With ωB97X-D3(BJ), we obtain for the vapor-phase conversion of TiH2F2 and SiH4 into TiH3F and SiH3F by exchange of ligands a reaction entropy at 298 K and 1 bar of 8.5 J/(mol K) and a zero-point contribution to the reaction enthalpy of -2.1 kJ/mol.
Calculations on S on C's site next to Si on C's site in 4H-SiC (P63mc) (4H polytype, charge +2, C1 symmetry, local vibrational mode: the highest of 3, in a phonon gap) with DFT (r2SCAN) yield a share of the mode's kinetic energy (on the defect's Si) of 0.47, a share of the mode's kinetic energy (on a Si 2.15 Å from the defect's Si, the higher in share of 2 such) of 0.15, a share of the mode's kinetic energy (on a Si 2.13 Å from the defect's Si) of 0.14, a share of the mode's kinetic energy (on a Si 2.15 Å from the defect's Si, the lower in share of 2 such) of 0.06 and an angle of the motion from the c axis (for the defect's Si) of 37 degrees.